First-principles data

Within optB88-vdW//rev-vdW-DF2, the reaction Ru(EtCp)(dmpd)(g) + 2 CH3OH(g) → Ru(s) + 7 C2H4(g) + 2 CO(g) (dmpd: 2,4-dimethylpentadienyl) (remark: this method missed its lab check, putting depositions too far uphill) is found to have a ΔE_el for the reaction of 5.08 eV, a thermodynamic driving force as ΔG of reaction at 200 °C, each gas at 1 bar of -0.24 eV, a thermodynamic driving force as ΔG of reaction at 300 °C, each gas at 1 bar of -1.22 eV and a thermodynamic driving force as ΔG of reaction at 400 °C, each gas at 1 bar of -2.19 eV.

Within optB88-vdW//rev-vdW-DF2, the reaction 1/2 [RhCl(PF3)2]2(g) + 1/6 SiH4(g) → Rh(s) + 2 PF3(g) + 1/6 SiCl2(g) + 2/3 HCl(g) (remark: this method missed its lab check, putting depositions too far uphill) is found to have a ΔE_el for the reaction of 1.09 eV, a thermodynamic driving force as ΔG of reaction at 200 °C, each gas at 1 bar of -0.70 eV, a thermodynamic driving force as ΔG of reaction at 300 °C, each gas at 1 bar of -1.04 eV and a thermodynamic driving force as ΔG of reaction at 400 °C, each gas at 1 bar of -1.37 eV.

Within r2SCAN+rVV10//rev-vdW-DF2, the reaction Ru(dmpd)2(g) → Ru(s) + 17/2 C(s) + 11/2 CH4(g) (dmpd: 2,4-dimethylpentadienyl) (remark: this method missed its lab check, putting depositions too far uphill) is found to have a ΔE_el for the reaction of -5.77 eV, a thermodynamic driving force as ΔG of reaction at 200 °C, each gas at 1 bar of -8.85 eV, a thermodynamic driving force as ΔG of reaction at 300 °C, each gas at 1 bar of -9.43 eV and a thermodynamic driving force as ΔG of reaction at 400 °C, each gas at 1 bar of -9.98 eV.

Within optB88-vdW//rev-vdW-DF2, the reaction MoO2Cl2(g) + 3/8 (CH3)2NNH2(g) → Mo(s) + 3/4 CO2(g) + 3/8 N2(g) + 2 HCl(g) + 1/2 H2O(g) (remark: this method missed its lab check, putting depositions too far uphill) is found to have a ΔE_el for the reaction of 1.56 eV, a thermodynamic driving force as ΔG of reaction at 200 °C, each gas at 1 bar of -0.04 eV, a thermodynamic driving force as ΔG of reaction at 300 °C, each gas at 1 bar of -0.33 eV and a thermodynamic driving force as ΔG of reaction at 400 °C, each gas at 1 bar of -0.62 eV.

the reaction TaI5(g) + 9/2 SiH3N(CH3)2(g) → TaSi2(s) + 9/2 CH3NCH2(g) + 5/2 SiI2(g) + 9 H2(g) was studied in rev-vdW-DF2 (remark: this method missed its lab check, putting depositions too far uphill), where its ΔE_el for the reaction equals 8.04 eV, its thermodynamic driving force as ΔG of reaction at 200 °C, each gas at 1 bar equals 0.39 eV, its thermodynamic driving force as ΔG of reaction at 300 °C, each gas at 1 bar equals -0.96 eV and its thermodynamic driving force as ΔG of reaction at 400 °C, each gas at 1 bar equals -2.33 eV.

the reaction 6 AlH3(N(CH3)3)(g) + Ru(CO)4(g) → RuAl6(s) + 6 N(CH3)3(g) + 4 CO(g) + 9 H2(g) was studied in rev-vdW-DF2 (remark: this method missed its lab check, putting depositions too far uphill), where its ΔE_el for the reaction equals -0.13 eV, its thermodynamic driving force as ΔG of reaction at 200 °C, each gas at 1 bar equals -7.64 eV, its thermodynamic driving force as ΔG of reaction at 300 °C, each gas at 1 bar equals -9.09 eV and its thermodynamic driving force as ΔG of reaction at 400 °C, each gas at 1 bar equals -10.54 eV.

Within rev-vdW-DF2, the reaction Pt(PF3)4(g) + 2 SiH3Cl(g) → PtSi(s) + 4 PF3(g) + SiCl2(g) + 3 H2(g) (remark: this method missed its lab check, putting depositions too far uphill) is found to have a ΔE_el for the reaction of 1.47 eV, a thermodynamic driving force as ΔG of reaction at 200 °C, each gas at 1 bar of -2.30 eV, a thermodynamic driving force as ΔG of reaction at 300 °C, each gas at 1 bar of -3.00 eV and a thermodynamic driving force as ΔG of reaction at 400 °C, each gas at 1 bar of -3.69 eV.

Within optB88-vdW//rev-vdW-DF2, the reaction Co(CH2CHCH2)(CO)3(g) + 2/3 Si3H8(g) → CoSi2(s) + CH3CHCH2(g) + 3 CO(g) + 13/6 H2(g) (remark: this method missed its lab check, putting depositions too far uphill) is found to have a ΔE_el for the reaction of 0.36 eV, a thermodynamic driving force as ΔG of reaction at 200 °C, each gas at 1 bar of -2.49 eV, a thermodynamic driving force as ΔG of reaction at 300 °C, each gas at 1 bar of -3.04 eV and a thermodynamic driving force as ΔG of reaction at 400 °C, each gas at 1 bar of -3.59 eV.

Within r2SCAN+rVV10//rev-vdW-DF2, the reaction 3 CoSi(s) + CoH(PF3)4(g) → 4 CoP(s) + 3 SiF4(g) + 1/2 H2(g) (remark: this method missed its lab check, putting depositions too far uphill) is found to have a ΔE_el for the reaction of -9.38 eV, a thermodynamic driving force as ΔG of reaction at 200 °C, each gas at 1 bar of -11.08 eV, a thermodynamic driving force as ΔG of reaction at 300 °C, each gas at 1 bar of -11.40 eV and a thermodynamic driving force as ΔG of reaction at 400 °C, each gas at 1 bar of -11.71 eV.

Within rev-vdW-DF2, the reaction CoCp2(g) + 5 H2(g) → Co(s) + 2 CH3CHCH2(g) + 2 C2H4(g) (remark: this method missed its lab check, putting depositions too far uphill) is found to have a ΔE_el for the reaction of -2.02 eV, a thermodynamic driving force as ΔG of reaction at 200 °C, each gas at 1 bar of -0.68 eV, a thermodynamic driving force as ΔG of reaction at 300 °C, each gas at 1 bar of -0.57 eV and a thermodynamic driving force as ΔG of reaction at 400 °C, each gas at 1 bar of -0.44 eV.

the reaction Ru(Me-amd)2(CO)2(g) + 1/2 Si2H6(g) → RuSi(s) + 2 CH3NCCH2(g) + 2 HCN(g) + 2 CO(g) + 9/2 H2(g) (Me-amd: N,N'-dimethylacetamidinate) was studied in rev-vdW-DF2 (remark: this method missed its lab check, putting depositions too far uphill), where its ΔE_el for the reaction equals 7.54 eV, its thermodynamic driving force as ΔG of reaction at 200 °C, each gas at 1 bar equals 0.40 eV, its thermodynamic driving force as ΔG of reaction at 300 °C, each gas at 1 bar equals -0.84 eV and its thermodynamic driving force as ΔG of reaction at 400 °C, each gas at 1 bar equals -2.10 eV.

the reaction Ir(CH2CHCHCH2)Cp(g) + 121/12 O2(g) → Ir(s) + 9 CO2(g) + 10/3 H2(g) + 13/6 H2O(g) was studied in RPBE//rev-vdW-DF2 (remark: this method missed its lab check, putting depositions too far uphill), where its ΔE_el for the reaction equals -41.66 eV, its thermodynamic driving force as ΔG of reaction at 200 °C, each gas at 1 bar equals -43.69 eV, its thermodynamic driving force as ΔG of reaction at 300 °C, each gas at 1 bar equals -44.06 eV and its thermodynamic driving force as ΔG of reaction at 400 °C, each gas at 1 bar equals -44.44 eV.

the reaction Ni(dmap)2(g) + 2 SiH3Cl(g) → NiSi2(s) + 2 CH3N(CH3)CH2C(CH3)O(g) + 3 H2(g) + 2 HCl(g) (dmap: 1-dimethylamino-2-propoxide) was studied in optB88-vdW//rev-vdW-DF2 (remark: this method missed its lab check, putting depositions too far uphill), where its ΔE_el for the reaction equals 1.58 eV, its thermodynamic driving force as ΔG of reaction at 200 °C, each gas at 1 bar equals -1.72 eV, its thermodynamic driving force as ΔG of reaction at 300 °C, each gas at 1 bar equals -2.31 eV and its thermodynamic driving force as ΔG of reaction at 400 °C, each gas at 1 bar equals -2.92 eV.

Within r2SCAN+rVV10//rev-vdW-DF2, the reaction 2 Ni(CH2CHCH2)Cp(g) + 1/2 Si2Cl6(g) + 7/2 H2(g) → Ni2Si(s) + 2 CpH(g) + 2 CH3CHCH2(g) + 3 HCl(g) (remark: this method missed its lab check, putting depositions too far uphill) is found to have a ΔE_el for the reaction of -1.28 eV, a thermodynamic driving force as ΔG of reaction at 200 °C, each gas at 1 bar of -2.10 eV, a thermodynamic driving force as ΔG of reaction at 300 °C, each gas at 1 bar of -2.34 eV and a thermodynamic driving force as ΔG of reaction at 400 °C, each gas at 1 bar of -2.56 eV.

the reaction consuming 2 Ru(CO)5(g) and 9 SiH2Cl2(g) and releasing 6 SiHCl3(g), 10 CO(g) and 6 H2(g) per Ru2Si3(s) formed was studied in rev-vdW-DF2 (remark: this method missed its lab check, putting depositions too far uphill), where its ΔE_el for the reaction equals 3.03 eV, its thermodynamic driving force as ΔG of reaction at 200 °C, each gas at 1 bar equals -4.02 eV, its thermodynamic driving force as ΔG of reaction at 300 °C, each gas at 1 bar equals -5.34 eV and its thermodynamic driving force as ΔG of reaction at 400 °C, each gas at 1 bar equals -6.65 eV.

Within optB88-vdW//rev-vdW-DF2, MoBr4(g) + 4 SiH3CH3(g) → MoSi2(s) + 2 SiBr2(g) + 6 H2(g) + 4 CH3(g) (remark: this method missed its lab check, putting depositions too far uphill) is found to have a ΔE_el for the reaction of 7.93 eV, a thermodynamic driving force as ΔG of reaction at 200 °C, each gas at 1 bar of 3.06 eV, a thermodynamic driving force as ΔG of reaction at 300 °C, each gas at 1 bar of 2.20 eV and a thermodynamic driving force as ΔG of reaction at 400 °C, each gas at 1 bar of 1.32 eV.

Within RPBE//rev-vdW-DF2, the reaction Nb(CH3)3Cl2(g) + 37/4 SiH2Cl2(g) → NbSi2(s) + 17/4 SiCl4(g) + 3 SiH3CH3(g) + 3 H2(g) + 7/2 HCl(g) (remark: this method missed its lab check, putting depositions too far uphill) is found to have a ΔE_el for the reaction of -0.59 eV, a thermodynamic driving force as ΔG of reaction at 200 °C, each gas at 1 bar of -1.81 eV, a thermodynamic driving force as ΔG of reaction at 300 °C, each gas at 1 bar of -2.03 eV and a thermodynamic driving force as ΔG of reaction at 400 °C, each gas at 1 bar of -2.26 eV.

Within r2SCAN+rVV10//rev-vdW-DF2, the reaction TiCl4(g) + 9/2 SiH3Cl(g) → TiSi(s) + 3/2 SiHCl3(g) + 2 SiCl2(g) + 6 H2(g) (remark: this method missed its lab check, putting depositions too far uphill) is found to have a ΔE_el for the reaction of 3.14 eV, a thermodynamic driving force as ΔG of reaction at 200 °C, each gas at 1 bar of 0.76 eV, a thermodynamic driving force as ΔG of reaction at 300 °C, each gas at 1 bar of 0.33 eV and a thermodynamic driving force as ΔG of reaction at 400 °C, each gas at 1 bar of -0.12 eV.

the reaction Rh(MeCp)(chd)(g) → Rh(s) + 33/4 C(s) + 15/4 CH4(g) (chd: 1,3-cyclohexadiene) was studied in r2SCAN+rVV10//rev-vdW-DF2 (remark: this method missed its lab check, putting depositions too far uphill), where its ΔE_el for the reaction equals -5.11 eV, its thermodynamic driving force as ΔG of reaction at 200 °C, each gas at 1 bar equals -6.86 eV, its thermodynamic driving force as ΔG of reaction at 300 °C, each gas at 1 bar equals -7.19 eV and its thermodynamic driving force as ΔG of reaction at 400 °C, each gas at 1 bar equals -7.49 eV.

Within optB88-vdW//rev-vdW-DF2, the reaction 1/2 [CoCl2]2(g) + 6 SiHCl3(g) → CoSi(s) + 5 SiCl4(g) + 3 H2(g) (remark: this method missed its lab check, putting depositions too far uphill) is found to have a ΔE_el for the reaction of -3.00 eV, a thermodynamic driving force as ΔG of reaction at 200 °C, each gas at 1 bar of -3.19 eV, a thermodynamic driving force as ΔG of reaction at 300 °C, each gas at 1 bar of -3.20 eV and a thermodynamic driving force as ΔG of reaction at 400 °C, each gas at 1 bar of -3.22 eV.

Within r2SCAN+rVV10//rev-vdW-DF2, the reaction 3 Ir(CH2CHCH2)3(g) + 5/2 Si2H6(g) → Ir3Si5(s) + 9 CH3CHCH2(g) + 3 H2(g) (remark: this method missed its lab check, putting depositions too far uphill) is found to have a ΔE_el for the reaction of -13.43 eV, a thermodynamic driving force as ΔG of reaction at 200 °C, each gas at 1 bar of -17.88 eV, a thermodynamic driving force as ΔG of reaction at 300 °C, each gas at 1 bar of -18.87 eV and a thermodynamic driving force as ΔG of reaction at 400 °C, each gas at 1 bar of -19.85 eV.

Within r2SCAN+rVV10//rev-vdW-DF2, the reaction WO2Cl2(g) + 5 SiH3CH3(g) → WSi2(s) + SiCl2(g) + 2 SiO(g) + 15/2 H2(g) + 5 CH3(g) (remark: this method missed its lab check, putting depositions too far uphill) is found to have a ΔE_el for the reaction of 13.23 eV, a thermodynamic driving force as ΔG of reaction at 200 °C, each gas at 1 bar of 6.55 eV, a thermodynamic driving force as ΔG of reaction at 300 °C, each gas at 1 bar of 5.35 eV and a thermodynamic driving force as ΔG of reaction at 400 °C, each gas at 1 bar of 4.14 eV.

Within rev-vdW-DF2, the reaction Ni(acac)2(g) + 3/2 [Al(N(CH3)2)3]2(g) → NiAl(s) + 2 Al(N(CH3)2)2(acac)(g) + 5 CH3NCH2(g) + 5/2 H2(g) (acac: acetylacetonate) (remark: this method missed its lab check, putting depositions too far uphill) is found to have a ΔE_el for the reaction of 4.60 eV, a thermodynamic driving force as ΔG of reaction at 200 °C, each gas at 1 bar of -1.86 eV, a thermodynamic driving force as ΔG of reaction at 300 °C, each gas at 1 bar of -3.00 eV and a thermodynamic driving force as ΔG of reaction at 400 °C, each gas at 1 bar of -4.14 eV.

Within optB88-vdW//rev-vdW-DF2, the reaction 5 MoF6(g) + 13 SiH3CH3(g) → Mo5Si3(s) + 10 SiF3CH3(g) + 39/2 H2(g) + 3 CH3(g) (remark: this method missed its lab check, putting depositions too far uphill) is found to have a ΔE_el for the reaction of -29.77 eV, a thermodynamic driving force as ΔG of reaction at 200 °C, each gas at 1 bar of -38.22 eV, a thermodynamic driving force as ΔG of reaction at 300 °C, each gas at 1 bar of -39.80 eV and a thermodynamic driving force as ΔG of reaction at 400 °C, each gas at 1 bar of -41.42 eV.